Simulation summary

## HfTiO4 (Pc), (010) surface, 14.2 Å film
PBEsol results
calculated band gap: 2.68 eV
experiment: HfTiO4 (orthorhombic, Pbcn): optical gap = 3.42 eV (film, annealed, indirect allowed transition, XPS Hf:Ti 0.38:0.62, optical absorption)